Calculated properties

Y6IrO12 (R-3) / r2SCANh / largest atomic moment 1.27 μB / magnetisation 0.00 T / lead of parallel spins over the best other order -2 meV per magnetic atom
TaNiO4 (I4_1md) / r²SCAN / largest atomic moment 0.98 μB / magnetisation 0.18 T / lead of parallel spins over the best other order 29 meV per magnetic atom
marokite (Mn2CaO4) / r²SCAN / largest atomic moment 3.18 μB / magnetisation 0.00 T / lead of parallel spins over the best other order -61 meV per magnetic atom; vs experiment: ordered moment 3.6 μB (orthorhombic, for Mn, 4.2 K)
FeSb3P6O24 (R3) / r2SCAN+U (remark: the magnetic order is undecided) / largest atomic moment 4.10 μB / magnetisation 0.13 T / lead of parallel spins over the best other order 0.0 meV per magnetic atom
Sr3Ti5O12 (Ia-3d) / r2SCAN+U (remark: the magnetic order is undecided) / largest atomic moment 0.69 μB / magnetisation 0.00 T / lead of parallel spins over the best other order 0.0 meV per magnetic atom
CaNb3O6 (Immm) / HSE06 (remark: the magnetic order is undecided) / largest atomic moment 0.20 μB / magnetisation 0.00 T
FeSr2SbO6 (P2_1/c) / r2SCAN+U / largest atomic moment 4.01 μB / magnetisation 0.00 T / lead of parallel spins over the best other order -42 meV per magnetic atom
C15b Ni4MgNd / r²SCAN (remark: 4f moments left out) / largest atomic moment 0.22 μB / magnetisation 0.09 T / size of the spin polarisation at Fermi level 49 % / lead of parallel spins over the best other order 6 meV per magnetic atom
AgGdTe2 (P-42_1m) / r2SCAN+rVV10 / largest atomic moment 7.02 μB / magnetisation 0.00 T / lead of parallel spins over the best other order -1 meV per magnetic atom
Sc7C2Cl10 (C2/m) / r²SCAN / largest atomic moment 0.29 μB / magnetisation 0.00 T / size of the spin polarisation at Fermi level 0.00 % / lead of parallel spins over the best other order -32 meV per magnetic atom
TiLiNa2F6 (P2_1/c) / r2SCAN+U (remark: the magnetic order is undecided) / largest atomic moment 0.71 μB / magnetisation 0.10 T / lead of parallel spins over the best other order 0.0 meV per magnetic atom
Mn4H7 (P2_1/m) / r2SCAN+rVV10 / largest atomic moment 3.71 μB / magnetisation 0.00 T / lead of parallel spins over the best other order -238 meV per magnetic atom
La3AlSi2 (Pnma) / r2SCAN+rVV10 (remark: the magnetic order is undecided) / largest atomic moment 0.18 μB / magnetisation 0.00 T / size of the spin polarisation at Fermi level 0.00 % / lead of parallel spins over the best other order -4 meV per magnetic atom
Fe7Nb6 mu phase / r²SCAN / largest atomic moment 2.72 μB / magnetisation 0.00 T / size of the spin polarisation at Fermi level 0.00 % / lead of parallel spins over the best other order -21 meV per magnetic atom
MnYGe (Pnma) / r2SCAN+rVV10 / largest atomic moment 3.82 μB / magnetisation 0.00 T / size of the spin polarisation at Fermi level 0.00 % / lead of parallel spins over the best other order -78 meV per magnetic atom
Ti3Zn (Pm-3m) / r²SCAN / largest atomic moment 0.61 μB / magnetisation 0.00 T / size of the spin polarisation at Fermi level 0.00 % / lead of parallel spins over the best other order -14 meV per magnetic atom